Computed values

crystal; symmetry; system; functional; remark; result
La2O6ScTi; P4/mmm, no. 123; at 3 gigapascals; r2SCAN; -; "density of states within about 0.2 eV of the Fermi energy 0.357 states/eV per atom; spin polarization P close to the Fermi level 59.89 %"
C2FeNiO6; R-3, no. 148; -; PBE; not the ground state; "density of states within about 0.2 eV of the Fermi energy 0.464 states/eV per atom; spin polarization P close to the Fermi level -100 %; max. atomic spin moment ms 3.702 μ_B"
Ga2Te2S; -; sheet, on the lattice of In2Te2S; r2SCAN; doubtful; density of states within about 0.2 eV of the Fermi energy 0.354 states/eV per atom
O4TiV; Cmmm, no. 65; -; r2SCAN; -; "density of states within about 0.2 eV of the Fermi energy 0.437 states/eV per atom; spin polarization P close to the Fermi level 100 %; max. atomic spin moment ms 1.039 μ_B"
RuTi; Pm-3m, no. 221; fixed HfRu cell; MS2; -; "density of states within about 0.2 eV of the Fermi energy 0.228 states/eV per atom; ⟨vF⟩ 6.179 10⁵ m/s"
CMo2N3Ti2; Imm2, no. 44; -; PBE; -; density of states within about 0.2 eV of the Fermi energy 0.376 states/eV per atom
HfSi2; I4/mmm, no. 139; -; LDA; -; "density of states within about 0.2 eV of the Fermi energy 0.705 states/eV per atom; ⟨vF⟩ 5.213 10⁵ m/s"
N2VW; P-3m1, no. 164; -; PBEsol; -; "density of states within about 0.2 eV of the Fermi energy 0.486 states/eV per atom; ⟨vF⟩ 5.062 10⁵ m/s"
Ti2CO; R-3m; -2% biaxial strain in the (11-20) plane; PBEsol; -; "density of states within about 0.2 eV of the Fermi energy 0.392 states/eV per atom; total energy per atom referenced to zero strain 12.93 meV/atom; average in-plane stress (σxx + σyy)/2 (tensile > 0) -10.59 GPa"
AlB3N2P2; P3m1; -2.4% biaxial strain in the (0001) plane; r2SCAN; -; density of states within about 0.2 eV of the Fermi energy 0.160 states/eV per atom
AsC2ClCo4; P-6m2, no. 187; -; PBEsol; -; density of states within about 0.2 eV of the Fermi energy 0.468 states/eV per atom
Ga2Te3; R-3m, no. 166; -; PBE+D3(BJ); -; density of states within about 0.2 eV of the Fermi energy 0.334 states/eV per atom